Computed values

gaseous SnFI, name: fluoroiodotin by ωB97X-D3(BJ) → Hirshfeld charge of the tin atom 0.49 e, Hirshfeld charge of the fluorine atom -0.32 e, Hirshfeld charge of the iodine atom -0.17 e
AlN(01-12) [P63mc, hexagonal], structure: wurtzite, slab: 18.3 Å, cut: stepped, surface cell: 6.21 × 7.96 Å, cell angle: 67°, site: Al on one of the two faces, depth below the outermost atom: 0.07 Å by r²SCAN (remark: may depend on the slab's thickness) → QTAIM atomic charge 2.34 e, closest Al-N contact 1.768 angstrom
unmodified copper (100), ordered monolayer of the phosphonic acid C12H27O3P (R-PO(OH)2 → RPO3* + H2, R = dodecyl), coverage 4.51 molecules nm⁻², 2 per surface cell by rev-vdW-DF2 (remark: this kind of calculation missed its lab check; such tilts were far too large) → mean polar angle of the tail axes w.r.t. the surface normal 35 degrees
HfO2:Ga,Nb (12.5 and 12.5 cat%, respectively) in the monoclinic P21/c phase, unstressed, disorder represented by a single Hf24Ga4Nb4O64 quasirandom cell by r2SCAN+rVV10 → ε_r^S (static, mean) 19.6, smallest principal value of ε_r^S (static) 16.1, intermediate principal static dielectric constant (strain-clamped) 20.4, largest principal static relative permittivity ε^S 22.3
H2SO4 attack on an In(OH)2(H2O)-PH2 cluster representing InP with In–P bond rupture in aqueous medium, 3 extra explicit H2O, [preassociated etchant] = 1 M, via initial coordination of the entering group to the metal by ωB97M-V/C-PCM//B3LYP-D4 (remark: this method missed its lab check; includes the metal's uptake of water; the metal may hold too few waters) → Gibbs free energy of the reactant complex relative to the separated reactants at 25 °C -86.7 kJ/mol, G(TS1) − G(separated reactants) for In–O formation at 25 °C -80.0 kJ/mol, Gibbs energy change at 25 °C from the separated reactants to the first intermediate (bond uncleaved, metal bearing a new group other than water) -112.2 kJ/mol, G_rel of the 2nd TS (2 H transfers, T = 25 °C, zero at isolated reactants) -33.4 kJ/mol, ΔG(IM2) relative to isolated reactants (bond unbroken, new metal-bound group other than H₂O, T = 25 °C) -92.6 kJ/mol, ΔG(TS3, In–P cleavage) vs. separated reactants at 25 °C -54.5 kJ/mol
Zn adatom on a free-standing 1H-NbS2 monolayer with a V_S2 column vacancy (top and bottom S of the same column missing) by RPBE on rev-vdW-DF2 geometries (remark: not checked against measurements) → ΔE‡ for passage through the sheet, relative to the landing site 2.04 eV
a-InGaO (In:Ga = 3:1), O atom (bonded to 3 In at 2.06 to 2.10 Å), no defects, quench #4 by HSE06 on r2SCAN geometries (remark: such values missed their lab check; a learned potential made the glass) → nuclear quadrupole coupling constant C_Q of ¹⁷O 4.74 MHz
single Cu adatom on bare Si0.5Ge0.5(100), with buckled dimers (p(2×2)), before reaction with the surface by PBEsol (remark: the same calculation in r2SCAN+rVV10 missed its lab check) → single-atom adsorption strength relative to the gas-phase atom (higher = more strongly bound) 2.92 eV